Calculated properties

PBEsol on HSE06 geometries gives Zn on La's site in hexagonal La2O3 in P-3m1 (charge +2, spin 3/2, about C3v symmetry) (remark: a lower, rearranged state exists; the ground state is unsure) a combined contribution of all lanthanum atoms to the net spin magnetisation of -0.02 electrons, a combined contribution of all oxygen atoms to the net spin magnetisation of 3.03 electrons and a combined contribution of all zinc atoms to the net spin magnetisation of -0.01 electrons.

r²SCAN on HSE06 geometries predicts that the La–Ta complex (La_Zr–Ta_Zr) in monoclinic ZrO₂ in P2₁/c, #14 (charge -1, spin 1/2, about C1 symmetry) has a combined contribution of all lanthanum atoms to the net spin magnetisation of 0.00 electrons, a combined contribution of all oxygen atoms to the net spin magnetisation of 0.25 electrons, a combined contribution of all tantalum atoms to the net spin magnetisation of 0.58 electrons and a combined contribution of all zirconium atoms to the net spin magnetisation of 0.16 electrons.